DFT results

Crystal & Space group & System & Theory & Remark & Result & expt. \\
\hline
barium gold germanide (BaAu3Ge) & P4/nmm & - & SOGGA & - & density of states within about 0.4 eV of the Fermi level 0.377 states/eV per atom & - \\
Mg6Ir2Rh intermetallic & P-3m1 & (0001) face, 8.4 Å film & HSE06 hybrid DFT & - & calculated band gap 0.00 eV & - \\
Ti2AlC MAX phase & P63/mmc & Pt substituting for Al, 1 in 8 & DFT-LDA & doubtful: it includes the strain energy of another functional's geometry & substitution energy -0.09 eV & - \\
vanadium tantalum niobium carbide (VTa2NbC4) & R-3m & (11-20) face, 4.6 Å film & DFT (PBEsol) & - & work function 4.21 eV & - \\
ilmenite CdSnO3 & R-3 & Ca substituting for Cd, 1 in 8 & DFT (PBEsol) & - & calculated widest gap near the Fermi level 1.302 eV; calculated gap between filled and empty levels 1.302 eV & undoped CdSnO3 (ilmenite, R-3): band gap = 3.07 eV \\
AgCoF4 & Cmmm & (010) surface, 10.9 Å film & HSE06 hybrid DFT & not the ground state & largest spin moment on one atom 3.269 μB & - \\
CaSn2Ge2O9 & C2 & - & DFT (PBEsol) & - & energy of mixing from CaGe4O9 and CaSn4O9 in the C2 structure 44.39 meV/atom & - \\
Mg2Sc2Pd & I4/mmm & (110) surface, 4.6 Å film & r2SCAN meta-GGA & doubtful & density of states within about 0.2 eV of the Fermi level 1.078 states/eV per atom & - \\